{"formula": "dissociation of adsorbed ScI3 into adsorbed ScI2 and I on the Al/Sc-terminated Al3Sc(111) surface", "xc": "r²SCAN+rVV10//rev-vdW-DF2", "remark": "this method puts whole depositions too far uphill", "reaction energy (each species adsorbed separately) [eV]": 0.64}
{"formula": "pristine (100) surface of TiN", "case": "reaction MoCl5 → MoCl4* + Cl* at a full inhibitor layer of butylamine (bound by BuNH2 → C4H10N* + ½ H2; 5.6 per nm²), 1.78 nm² supercell", "xc": "r²SCAN+rVV10", "remark": "not checked against measurements; a product has no bond to the surface, and might desorb", "reaction energy (from the separated reactants to the adsorbed products) [eV]": -1.97}
{"formula": "the reaction CHC(CH)N* → CHCCH* + N* on Mo(111)", "xc": "r²SCAN+rVV10//rev-vdW-DF2", "remark": "not checked against measurements", "reaction energy (each species adsorbed separately) [eV]": -0.60}
{"formula": "amorphous MoO3 with 4.1 OH per nm² (a model of molybdenum's native oxide), carrying the product of O-H* + MoO2Cl2 → O-MoO2Cl* + HCl", "case": "reaction MoO2Cl* + H2 → (MoO2Cl·H2)* (with its H-H bond parted), 1.46 nm² supercell", "xc": "rev-vdW-DF2//r²SCAN+rVV10", "remark": "not checked against measurements; one patch of a glass that a learned potential made; the path was followed in a higher electronic state; the precursor's own reaction is doubtful", "reaction energy (from the separated reactants to the adsorbed products) [eV]": -0.56}